Ga3MnMg2 in R-3m was studied in PBEsol, where its atomic volume equals 16.2 Å³/atom.
Within HISS, ZnMnSrP in P4/nmm (remark: doubtful) is found to have an atomic volume of 24.1 Å³/atom.